DFT results

Formula & Case & Method & Remark & Result \\
\hline
wet-etch step in which HF in water breaks the Ge-Si bond of the SiGe cluster model GeH(SiH$_3$)F-SiH$_3$ & 3 further explicit waters, etchant at 1 mol/L, associative path & ωB97M-V/SMD//B3LYP-D4 & this method missed its lab check & G$_{rel}$ of the reactant complex (RC) at 25 °C, with the infinitely separated reactants set to zero 20.4 kJ mol⁻¹; Gibbs free energy of the intermediate (adduct) relative to the separated reactants at 25 °C 40.4 kJ mol⁻¹; ΔG(TS2, Ge–Si cleavage + H transfer) vs. separated reactants at 25 °C 154.7 kJ mol⁻¹; Gibbs free energy of the product complex relative to the separated reactants at 25 °C -10.8 kJ mol⁻¹ \\
reaction of the F⁻ anion with the silicon nitride model compound Si(NHSiH$_3$)(NH$_2$)$_2$-NH$_2$ to break the Si–N bond under aqueous conditions & 3 further explicit waters, etchant at 1 mol/L, associative path & PBE0-D3(BJ)/SMD//B3LYP-D4 & this method missed its lab check & G$_{rel}$ of the reactant complex (RC) at 25 °C, with the infinitely separated reactants set to zero 20.9 kJ mol⁻¹; Gibbs free energy of the first transition state (Si-F bond formation) relative to the separated reactants at 25 °C 70.5 kJ mol⁻¹; free energy of intermediate 1 (adduct) at 25 °C with respect to the separated reactants 42.2 kJ mol⁻¹; ΔG‡(TS2, H transfer) measured from the separated reactants at 25 °C 43.0 kJ mol⁻¹; ΔG of the second intermediate vs. separated reactants (adduct, 25 °C) 35.1 kJ mol⁻¹; ΔG(separated reactants → Si-N cleavage TS3) at 25 °C 57.9 kJ mol⁻¹ \\
the aqueous cleavage of the Si-N bond of Si(NH2)3-NH2 (a cluster model of silicon nitride) by F⁻ with NH4⁺ & 3 further explicit waters, etchant at 1 mol/L, its parts already together, associative path & PBE0-D3(BJ)/SMD//B3LYP-D4 & this method missed its lab check & G$_{rel}$ of the reactant complex (RC) at 25 °C, with the infinitely separated reactants set to zero 10.5 kJ mol⁻¹; Gibbs free energy of the first transition state (Si-F bond formation) relative to the separated reactants at 25 °C 41.2 kJ mol⁻¹; free energy of intermediate 1 (adduct) at 25 °C with respect to the separated reactants -15.6 kJ mol⁻¹; ΔG of the second intermediate vs. separated reactants (adduct, 25 °C) -14.5 kJ mol⁻¹; ΔG of TS2 vs. separated reactants (Si–N cleavage, 25 °C) 3.5 kJ mol⁻¹; Gibbs free energy of the product complex relative to the separated reactants at 25 °C -52.5 kJ mol⁻¹ \\
the aqueous cleavage of the Si-N bond of Si(NH2)-NH at a corner of the cage Si4(NH)6, whose other corners bear H (a cluster model of silicon nitride) by F⁻ & 3 further explicit waters, etchant at 1 mol/L, associative path & ωB97M-V/C-PCM//B3LYP-D4 & this method missed its lab check & G$_{rel}$ of the reactant complex (RC) at 25 °C, with the infinitely separated reactants set to zero 37.1 kJ mol⁻¹; Gibbs free energy of the first transition state (Si-F bond formation) relative to the separated reactants at 25 °C 58.6 kJ mol⁻¹; free energy of intermediate 1 (adduct) at 25 °C with respect to the separated reactants 38.4 kJ mol⁻¹; ΔG‡(TS2, H transfer) measured from the separated reactants at 25 °C 59.3 kJ mol⁻¹; ΔG of the second intermediate vs. separated reactants (adduct, 25 °C) 44.4 kJ mol⁻¹; ΔG(INT3, adduct) vs. separated reactants at 25 °C 45.8 kJ mol⁻¹ \\
P–O cleavage reaction of PH(O)(OCH$_2$CH$_3$)-OCH$_2$CH$_3$ with OH⁻ (solvent: water) & 3 further explicit waters, etchant at 1 mol/L, associative path & ωB97M-V/SMD//B3LYP-D4 & this method missed its lab check & G$_{rel}$ of the reactant complex (RC) at 25 °C, with the infinitely separated reactants set to zero 29.8 kJ mol⁻¹; Gibbs free energy of the first transition state (P-O bond formation) relative to the separated reactants at 25 °C 66.4 kJ mol⁻¹; Gibbs free energy of the intermediate (adduct) relative to the separated reactants at 25 °C 43.6 kJ mol⁻¹; ΔG(TS2, P–O cleavage + 2 H transfers) vs. separated reactants at 25 °C 52.9 kJ mol⁻¹; Gibbs free energy of the product complex relative to the separated reactants at 25 °C -67.1 kJ mol⁻¹ \\
aqueous cleavage of the Si-C bond of Si(OH)3-C≡CH (a cluster model of a low-k film, as made or after a plasma) by water & 3 further explicit waters, in pure water, associative path & ωB97M-V/SMD//B3LYP-D4 & this method missed its lab check & G$_{rel}$ of the reactant complex (RC) at 25 °C, with the infinitely separated reactants set to zero 11.2 kJ mol⁻¹; first transition-state Gibbs energy referenced to infinitely separated reactants (silicon–oxygen bond formation and 2 hydrogen transfers, 25 °C) 83.2 kJ mol⁻¹; Gibbs free energy of the intermediate (adduct) relative to the separated reactants at 25 °C 77.0 kJ mol⁻¹; ΔG(25 °C) for separated reactants → TS2 (2 H transfers accompanying Si–C cleavage) 102.0 kJ mol⁻¹; Gibbs free energy of the product complex relative to the separated reactants at 25 °C -50.2 kJ mol⁻¹ \\
aqueous cleavage of the Si-N bond of Si(NHSiH3)3-NH2 (a cluster model of silicon nitride) by H2O2 (keeping its O-O bond) & 3 further explicit waters, etchant at 1 mol/L, associative path & PBE0-D3(BJ)/SMD//B3LYP-D4 & this method missed its lab check & G$_{rel}$ of the reactant complex (RC) at 25 °C, with the infinitely separated reactants set to zero 14.8 kJ mol⁻¹; Gibbs free energy of the first transition state (Si-O bond formation) relative to the separated reactants at 25 °C 54.1 kJ mol⁻¹; Gibbs free energy of the intermediate (adduct) relative to the separated reactants at 25 °C 13.2 kJ mol⁻¹; ΔG of TS2 vs. separated reactants (Si–N cleavage, 25 °C) 24.1 kJ mol⁻¹; Gibbs free energy of the product complex relative to the separated reactants at 25 °C -22.9 kJ mol⁻¹ \\
H$_3$PO$_4$-mediated Si–N bond cleavage in the Si(NH$_2$)$_2$(OH)-NH$_2$ cluster model of SiN_x in water & 3 further explicit waters, etchant at 1 mol/L, associative path & ωB97M-V/C-PCM//B3LYP-D4 & this method missed its lab check & G$_{rel}$ of the reactant complex (RC) at 25 °C, with the infinitely separated reactants set to zero -7.6 kJ mol⁻¹; free energy of TS1 (Si–O formation with H transfer) relative to the isolated reactants at 25 °C 6.5 kJ mol⁻¹; free energy of intermediate 1 (adduct) at 25 °C with respect to the separated reactants -67.1 kJ mol⁻¹; ΔG of the second intermediate vs. separated reactants (adduct, 25 °C) -67.4 kJ mol⁻¹; ΔG of TS2 vs. separated reactants (Si–N cleavage, 25 °C) -27.0 kJ mol⁻¹; Gibbs free energy of the product complex relative to the separated reactants at 25 °C -66.6 kJ mol⁻¹ \\
aqueous Si-C bond breaking with water as the reactant (Si(CH$_2$SiH$_3$)$_2$(OH)-CH$_2$SiH$_3$ cluster for SiC or SiCO) & 3 further explicit waters, in pure water, direct path with no adduct & ωB97M-V/C-PCM//B3LYP-D4 & this method missed its lab check & G$_{rel}$ of the reactant complex (RC) at 25 °C, with the infinitely separated reactants set to zero 15.7 kJ mol⁻¹; Gibbs energy of the transition state relative to the separated reactants (Si-O forms, Si-C breaks and H transfer, 25 °C) 187.0 kJ/mol; Gibbs free energy of the product complex relative to the separated reactants at 25 °C -74.2 kJ mol⁻¹ \\
the aqueous cleavage of the Ge-Si bond of GeH2(SiH3)-SiH3 (a cluster model of SiGe) by water (helped by HF) & 3 further explicit waters, etchant at 1 mol/L, direct path with no adduct & ωB97M-V/C-PCM//B3LYP-D4 & this method missed its lab check & G$_{rel}$ of the reactant complex (RC) at 25 °C, with the infinitely separated reactants set to zero 39.5 kJ mol⁻¹; Gibbs energy of the transition state relative to the separated reactants (Si-F forms, Ge-O forms, Ge-Si breaks and H transfer, 25 °C) 194.6 kJ/mol; Gibbs free energy of the product complex relative to the separated reactants at 25 °C 38.1 kJ mol⁻¹ \\
neutral Ge–Si bond hydrolysis in GeHF$_2$–SiH$_3$ (SiGe cluster model) in water & 3 further explicit waters, in pure water, associative path & ωB97M-V/SMD//B3LYP-D4 & this method missed its lab check & G$_{rel}$ of the reactant complex (RC) at 25 °C, with the infinitely separated reactants set to zero 15.3 kJ mol⁻¹; free energy of TS1 (Ge–O formation with H transfer) relative to the isolated reactants at 25 °C 64.6 kJ mol⁻¹; Gibbs free energy of the intermediate (adduct) relative to the separated reactants at 25 °C 33.9 kJ mol⁻¹; ΔG(TS2, Ge–Si cleavage + H transfer) vs. separated reactants at 25 °C 165.8 kJ mol⁻¹; Gibbs free energy of the product complex relative to the separated reactants at 25 °C -5.6 kJ mol⁻¹ \\
Si–N bond cleavage in SiH$_3$-NHSiH$_3$ (a cluster model of H-rich nitride or polysilazane) by HF$_2$⁻ in aqueous solution & 3 further explicit waters, etchant at 1 mol/L, associative path & PBE0-D3(BJ)/SMD//B3LYP-D4 & this method missed its lab check & G$_{rel}$ of the reactant complex (RC) at 25 °C, with the infinitely separated reactants set to zero 24.7 kJ mol⁻¹; free energy of TS1 (Si–F formation with H transfer) relative to the isolated reactants at 25 °C 47.4 kJ mol⁻¹; Gibbs free energy of the intermediate (adduct) relative to the separated reactants at 25 °C -6.8 kJ mol⁻¹; Gibbs free energy of the product complex relative to the separated reactants at 25 °C -17.6 kJ mol⁻¹ \\
the aqueous cleavage of the Ge-H bond of Ge(GeH3)2(SiH3)-H (a cluster model of SiGe) by HF & 3 further explicit waters, etchant at 1 mol/L, direct path with no adduct & r2SCAN-D4/SMD//B3LYP-D4 & this method missed its lab check & G$_{rel}$ of the reactant complex (RC) at 25 °C, with the infinitely separated reactants set to zero 27.9 kJ mol⁻¹; Gibbs free energy of activation for Ge–F bond formation, Ge–H bond cleavage and H transfer at 25 °C relative to the separated reactants 133.2 kJ mol⁻¹; Gibbs free energy of the product complex relative to the separated reactants at 25 °C 24.9 kJ mol⁻¹ \\
wet-etch step in which HF in water breaks the In-Sb bond of the InSb cluster model InCl$_2$(H$_2$O)-SbH$_2$ & 3 further explicit waters, etchant at 1 mol/L, a path on which the metal first binds the new group & LC-ωPBE-D3(BJ)/SMD//B3LYP-D4 & this method missed its lab check; includes the metal's uptake of water; the metal may hold too few waters & G$_{rel}$ of the reactant complex (RC) at 25 °C, with the infinitely separated reactants set to zero 9.7 kJ mol⁻¹; Gibbs free energy of the first transition state (In-F bond formation) relative to the separated reactants at 25 °C 30.4 kJ mol⁻¹; Gibbs free energy of the first intermediate (bond intact, new non-water ligand on the metal) relative to the separated reactants at 25 °C 18.1 kJ mol⁻¹; ΔG‡(TS2, H transfer) measured from the separated reactants at 25 °C 81.7 kJ mol⁻¹; G$_{rel}$ of intermediate 2 after coordination of a new non-water ligand to the metal and before bond cleavage (25 °C, reference: separated reactants) 34.7 kJ mol⁻¹; Gibbs free energy of the product complex relative to the separated reactants at 25 °C 29.3 kJ mol⁻¹ \\
NH$_3$-promoted aqueous Si–F hydrolysis in Si(SiH$_3$)$_3$–F (a model cluster for Si after halogen etching) & 3 further explicit waters, etchant at 1 mol/L, associative path & PBE0-D3(BJ)/SMD//B3LYP-D4 & this method missed its lab check & G$_{rel}$ of the reactant complex (RC) at 25 °C, with the infinitely separated reactants set to zero 22.1 kJ mol⁻¹; free energy of TS1 (Si–O formation with H transfer) relative to the isolated reactants at 25 °C 24.8 kJ mol⁻¹; Gibbs free energy of the intermediate (adduct) relative to the separated reactants at 25 °C 24.3 kJ mol⁻¹; ΔG of TS2 vs. separated reactants (Si–F cleavage, 25 °C) 35.3 kJ mol⁻¹; Gibbs free energy of the product complex relative to the separated reactants at 25 °C -7.4 kJ mol⁻¹ \\
aqueous cleavage of the Si-O bond of SiF2-O in the ring SiF2O(SiH2O)4 (a cluster model of SiO2) by HF2⁻ & 3 further explicit waters, etchant at 1 mol/L, associative path & LC-ωPBE-D3(BJ)/SMD//B3LYP-D4 & this method missed its lab check & G$_{rel}$ of the reactant complex (RC) at 25 °C, with the infinitely separated reactants set to zero 28.0 kJ mol⁻¹; Gibbs free energy of the first transition state (Si-F bond formation) relative to the separated reactants at 25 °C 34.6 kJ mol⁻¹; free energy of intermediate 1 (adduct) at 25 °C with respect to the separated reactants 2.2 kJ mol⁻¹; ΔG$_{TS2}$ (Si-F bond forming + H transfer, T = 25 °C, relative to the free reactants) 28.0 kJ mol⁻¹; ΔG of the second intermediate vs. separated reactants (adduct, 25 °C) 2.9 kJ mol⁻¹; ΔG(INT3, adduct) vs. separated reactants at 25 °C -4.9 kJ mol⁻¹ \\
aqueous cleavage of the Si-Si bond of Si(OSiH3)(SiH3)2-SiH3 (a cluster model of silicon under its native oxide) by HF & 3 further explicit waters, etchant at 1 mol/L, associative path & LC-ωPBE-D3(BJ)/SMD//B3LYP-D4 & this method missed its lab check & G$_{rel}$ of the reactant complex (RC) at 25 °C, with the infinitely separated reactants set to zero 29.4 kJ mol⁻¹; first transition-state Gibbs energy referenced to infinitely separated reactants (silicon–fluorine bond formation and 2 hydrogen transfers, 25 °C) 69.0 kJ mol⁻¹; Gibbs free energy of the intermediate (adduct) relative to the separated reactants at 25 °C 58.1 kJ mol⁻¹; G(TS2) − G(separated reactants) for Si–Si breaking with 2 H transfers at 25 °C 111.2 kJ mol⁻¹; Gibbs free energy of the product complex relative to the separated reactants at 25 °C -58.0 kJ mol⁻¹ \\
wet-etch step in which HF in water breaks the Al-O bond of the Al$_2$O$_3$ cluster model Al(OH)F(H$_2$O)-OAl(OH)$_2$(H$_2$O) & 3 further explicit waters, etchant at 1 mol/L, a path on which the metal first binds the new group & ωB97M-V/SMD//B3LYP-D4 & this method missed its lab check; includes the metal's uptake of water; the metal may hold too few waters; forms with a further bridge, which can be much lower, were left out & G$_{rel}$ of the reactant complex (RC) at 25 °C, with the infinitely separated reactants set to zero -39.2 kJ mol⁻¹; free energy of TS1 (Al–F formation with H transfer) relative to the isolated reactants at 25 °C 23.3 kJ mol⁻¹; ΔG(INT) relative to isolated reactants (bond unbroken, new metal-bound group other than H₂O, T = 25 °C) -72.6 kJ mol⁻¹; ΔG of TS2 vs. separated reactants (Al–O cleavage, 25 °C) -22.8 kJ mol⁻¹; Gibbs free energy of the product complex relative to the separated reactants at 25 °C -58.6 kJ mol⁻¹ \\
aqueous oxidation of the Si-Si bond of SiH2(OH)-SiH2BH3⁻ (a cluster model of boron-doped silicon) by HO2⁻ & 3 further explicit waters, etchant at 1 mol/L, multistep oxidation & ωB97M-V/SMD//B3LYP-D4 & this method missed its lab check; continuum solvation is poor at so high a charge & G$_{rel}$ of the reactant complex (RC) at 25 °C, with the infinitely separated reactants set to zero 6.5 kJ mol⁻¹; Gibbs free energy of the first transition state (Si-O bond formation) relative to the separated reactants at 25 °C 33.3 kJ mol⁻¹; Gibbs free energy of the intermediate (adduct) relative to the separated reactants at 25 °C 18.7 kJ mol⁻¹; relative Gibbs energy of TS2 at 25 °C (forming Si-O, breaking Si-Si and O-O, transferring H, separated reactants = 0) 53.9 kJ mol⁻¹; Gibbs free energy of the product complex relative to the separated reactants at 25 °C -527.5 kJ mol⁻¹ \\
aqueous cleavage of the Ge-O bond of Ge(OH)3-OSiH3 (a cluster model of SiGe's oxide) by acetic acid & 3 further explicit waters, etchant at 1 mol/L, associative path & ωB97M-V/C-PCM//B3LYP-D4 & this method missed its lab check & G$_{rel}$ of the reactant complex (RC) at 25 °C, with the infinitely separated reactants set to zero 24.8 kJ mol⁻¹; free energy of intermediate 1 (adduct) at 25 °C with respect to the separated reactants 38.7 kJ mol⁻¹; ΔG‡(TS2, H transfer) measured from the separated reactants at 25 °C 73.7 kJ mol⁻¹; ΔG of the second intermediate vs. separated reactants (adduct, 25 °C) 47.0 kJ mol⁻¹; ΔG(separated reactants → Ge-O cleavage TS3) at 25 °C 45.7 kJ mol⁻¹; Gibbs free energy of the product complex relative to the separated reactants at 25 °C 41.1 kJ mol⁻¹ \\
oxidative attack of aqueous H$_2$O$_2$, together with NH$_3$, on the Si–Ge bond of the SiGe model cluster Si(GeH$_3$)(OH)$_2$-GeH$_3$ & 3 further explicit waters, etchant at 1 mol/L, its parts already together, multistep oxidation & ωB97M-V/C-PCM//B3LYP-D4 & this method missed its lab check & G$_{rel}$ of the reactant complex (RC) at 25 °C, with the infinitely separated reactants set to zero 16.5 kJ mol⁻¹; free energy of TS1 (Si–O formation with H transfer) relative to the isolated reactants at 25 °C 42.8 kJ mol⁻¹; Gibbs free energy of the intermediate (adduct) relative to the separated reactants at 25 °C 25.5 kJ mol⁻¹; ΔG(TS2) vs. separated reactants (Ge–O forming, Si–Ge and O–O breaking, H transfer, 25 °C) 39.8 kJ mol⁻¹; Gibbs free energy of the product complex relative to the separated reactants at 25 °C -439.1 kJ mol⁻¹ \\
H$_2$SO$_4$-mediated Si–N bond cleavage in the Si(OH)$_3$-NHSiH$_3$ cluster model of SiN_x in water & 3 further explicit waters, etchant at 1 mol/L, its parts already together, associative path & r2SCAN-D4/SMD//B3LYP-D4 & this method missed its lab check & G$_{rel}$ of the reactant complex (RC) at 25 °C, with the infinitely separated reactants set to zero 3.4 kJ mol⁻¹; Gibbs free energy of the first transition state (Si-O bond formation) relative to the separated reactants at 25 °C 25.9 kJ mol⁻¹; Gibbs free energy of the intermediate (adduct) relative to the separated reactants at 25 °C -1.3 kJ mol⁻¹; ΔG of TS2 vs. separated reactants (Si–N cleavage, 25 °C) 18.3 kJ mol⁻¹; Gibbs free energy of the product complex relative to the separated reactants at 25 °C -43.9 kJ mol⁻¹ \\
oxidative attack of aqueous H$_2$O$_2$, together with HF, on the Si–Ge bond of the SiGe model cluster SiH$_2$(GeH$_3$)-GeH$_3$ & 3 further explicit waters, etchant at 1 mol/L, its parts already together, one-step oxidation & ωB97M-V/SMD//B3LYP-D4 & this method missed its lab check & G$_{rel}$ of the reactant complex (RC) at 25 °C, with the infinitely separated reactants set to zero 27.0 kJ mol⁻¹; Gibbs energy of the transition state relative to the separated reactants (Si-O forms, Ge-O forms, Si-Ge breaks, O-O breaks and 4 H transfers, 25 °C) 133.3 kJ/mol; Gibbs free energy of the product complex relative to the separated reactants at 25 °C -403.1 kJ mol⁻¹ \\
aqueous-phase oxidation of the Ge-H bond in the Ge(GeH$_3$)$_2$(OH)-H cluster model of Ge by the HO$_2$⁻ anion & 3 further explicit waters, etchant at 1 mol/L, one-step oxidation & r2SCAN-D4/SMD//B3LYP-D4 & this method missed its lab check & G$_{rel}$ of the reactant complex (RC) at 25 °C, with the infinitely separated reactants set to zero 5.5 kJ mol⁻¹; Gibbs free energy of activation relative to the separated reactants at 25 °C (Ge–O and H–O forming, Ge–H and O–O breaking, 2 H transferred) 63.1 kJ mol⁻¹; Gibbs free energy of the product complex relative to the separated reactants at 25 °C -365.4 kJ mol⁻¹ \\
the aqueous cleavage of the In-P bond of InCl2(H2O)-PH2 (a cluster model of InP) by HF & 3 further explicit waters, etchant at 1 mol/L, a path on which the metal first binds the new group & ωB97M-V/C-PCM//B3LYP-D4 & this method missed its lab check; includes the metal's uptake of water; the metal may hold too few waters & G$_{rel}$ of the reactant complex (RC) at 25 °C, with the infinitely separated reactants set to zero 7.7 kJ mol⁻¹; free energy of TS1 (In–F formation with H transfer) relative to the isolated reactants at 25 °C 28.5 kJ mol⁻¹; Gibbs free energy of the first intermediate (bond intact, new non-water ligand on the metal) relative to the separated reactants at 25 °C 14.9 kJ mol⁻¹; ΔG‡(TS2, H transfer) measured from the separated reactants at 25 °C 65.5 kJ mol⁻¹; G$_{rel}$ of intermediate 2 after coordination of a new non-water ligand to the metal and before bond cleavage (25 °C, reference: separated reactants) -14.7 kJ mol⁻¹; ΔG(separated reactants → In-P cleavage TS3) at 25 °C 7.0 kJ mol⁻¹ \\
F⁻-assisted hydrolysis of the Si–O bond in Si(OH)$_2$F-OSiH$_3$ (SiO$_2$ cluster model) in aqueous solution & 3 further explicit waters, etchant at 1 mol/L, associative path & ωB97M-V/C-PCM//B3LYP-D4 & this method missed its lab check & G$_{rel}$ of the reactant complex (RC) at 25 °C, with the infinitely separated reactants set to zero -3.0 kJ mol⁻¹; Gibbs free energy of the first transition state (Si-O bond formation) relative to the separated reactants at 25 °C 27.0 kJ mol⁻¹; free energy of intermediate 1 (adduct) at 25 °C with respect to the separated reactants 27.9 kJ mol⁻¹; ΔG of the second intermediate vs. separated reactants (adduct, 25 °C) 26.5 kJ mol⁻¹; relative Gibbs energy of TS3 (Si-O scission and H transfer, 25 °C, separated reactants = 0) 37.0 kJ mol⁻¹; Gibbs free energy of the product complex relative to the separated reactants at 25 °C 10.2 kJ mol⁻¹ \\
the aqueous cleavage of the Si-Si bond of Si(SiH3)(PH2)(OH)-SiH3 (a cluster model of silicon with phosphorus) by F⁻ & 3 further explicit waters, etchant at 1 mol/L, associative path & r2SCAN-D4/SMD//B3LYP-D4 & this method missed its lab check & G$_{rel}$ of the reactant complex (RC) at 25 °C, with the infinitely separated reactants set to zero 18.0 kJ mol⁻¹; Gibbs free energy of the first transition state (Si-F bond formation) relative to the separated reactants at 25 °C 37.1 kJ mol⁻¹; free energy of intermediate 1 (adduct) at 25 °C with respect to the separated reactants 28.5 kJ mol⁻¹; Gibbs free energy of TS2 (Si–Si bond cleavage) relative to the separated reactants at 25 °C 69.9 kJ mol⁻¹; Gibbs free energy of the second intermediate (bond cleaved, new group on the central atom) relative to the separated reactants at 25 °C 45.7 kJ mol⁻¹; G(TS3, H transfer) − G(isolated reactants) at 25 °C 43.3 kJ mol⁻¹ \\
the aqueous cleavage of the Si-O bond of Si(OSiH3)2(OCH3)-OSiH3 (a cluster model of SiO2) by water & 3 further explicit waters, in pure water, associative path & ωB97M-V/C-PCM//B3LYP-D4 & this method missed its lab check & G$_{rel}$ of the reactant complex (RC) at 25 °C, with the infinitely separated reactants set to zero 23.9 kJ mol⁻¹; Gibbs free energy of the first transition state (Si-O bond formation) relative to the separated reactants at 25 °C 64.0 kJ mol⁻¹; free energy of intermediate 1 (adduct) at 25 °C with respect to the separated reactants 60.5 kJ mol⁻¹; ΔG of the second intermediate vs. separated reactants (adduct, 25 °C) 91.8 kJ mol⁻¹; ΔG(INT3, adduct) vs. separated reactants at 25 °C 75.6 kJ mol⁻¹; free energy of the adduct INT4 relative to the isolated reactants at 25 °C 73.3 kJ mol⁻¹ \\
the aqueous oxidation of the Si-Si bond of Si(OH)2F-SiH3 (a cluster model of silicon) by HO2⁻ & 3 further explicit waters, etchant at 1 mol/L, multistep oxidation & ωB97M-V/SMD//B3LYP-D4 & this method missed its lab check & G$_{rel}$ of the reactant complex (RC) at 25 °C, with the infinitely separated reactants set to zero -24.3 kJ mol⁻¹; Gibbs free energy of the first transition state (Si-O bond formation) relative to the separated reactants at 25 °C 1.3 kJ mol⁻¹; Gibbs free energy of the intermediate (adduct) relative to the separated reactants at 25 °C -30.2 kJ mol⁻¹; relative Gibbs energy of TS2 at 25 °C (forming Si-O, breaking Si-Si and O-O, transferring H, separated reactants = 0) 7.1 kJ mol⁻¹; Gibbs free energy of the product complex relative to the separated reactants at 25 °C -567.8 kJ mol⁻¹ \\
the aqueous cleavage of the Si-O bond of Si(OH)3-OHf(OH)3 (a cluster model of a silicate of Hf) by water & 3 further explicit waters, in pure water, associative path & ωB97M-V/SMD//B3LYP-D4 & this method missed its lab check; includes the metal's uptake of water; the metal may hold too few waters; forms with a further bridge, which can be much lower, were left out & G$_{rel}$ of the reactant complex (RC) at 25 °C, with the infinitely separated reactants set to zero -52.1 kJ mol⁻¹; free energy of TS1 (Si–O formation with H transfer) relative to the isolated reactants at 25 °C 22.8 kJ mol⁻¹; Gibbs free energy of the intermediate (adduct) relative to the separated reactants at 25 °C -4.0 kJ mol⁻¹; ΔG of TS2 vs. separated reactants (Si–O cleavage, 25 °C) 7.6 kJ mol⁻¹; Gibbs free energy of the product complex relative to the separated reactants at 25 °C -23.9 kJ mol⁻¹ \\
reaction of H$_3$PO$_4$ with Si(OH)$_3$–OGe(OH)$_3$ (model compound for oxidized SiGe) that cleaves the Si–O linkage in aqueous solution & 3 further explicit waters, etchant at 1 mol/L, associative path & PBE0-D3(BJ)/SMD//B3LYP-D4 & this method missed its lab check & G$_{rel}$ of the reactant complex (RC) at 25 °C, with the infinitely separated reactants set to zero 0.5 kJ mol⁻¹; Gibbs free energy of the first transition state (Si-O bond formation) relative to the separated reactants at 25 °C 57.9 kJ mol⁻¹; Gibbs free energy of the intermediate (adduct) relative to the separated reactants at 25 °C 41.4 kJ mol⁻¹; ΔG(TS2, Si–O cleavage + H transfer) vs. separated reactants at 25 °C 52.7 kJ mol⁻¹; Gibbs free energy of the product complex relative to the separated reactants at 25 °C 7.8 kJ mol⁻¹ \\
aqueous-phase oxidation of the Ge-H bond in the GeH(GeH$_3$)F-H cluster model of Ge by the HO$_2$⁻ anion & 3 further explicit waters, etchant at 1 mol/L, multistep oxidation & PBE0-D3(BJ)/SMD//B3LYP-D4 & this method missed its lab check & G$_{rel}$ of the reactant complex (RC) at 25 °C, with the infinitely separated reactants set to zero 23.8 kJ mol⁻¹; first transition-state Gibbs energy referenced to infinitely separated reactants (germanium–oxygen bond formation and 2 hydrogen transfers, 25 °C) 26.6 kJ mol⁻¹; Gibbs free energy of the intermediate (adduct) relative to the separated reactants at 25 °C -7.7 kJ mol⁻¹; Gibbs free energy of TS2 (H–O bond formation, Ge–H and O–O bond cleavage) relative to the separated reactants at 25 °C 92.5 kJ mol⁻¹; Gibbs free energy of the product complex relative to the separated reactants at 25 °C -378.0 kJ mol⁻¹ \\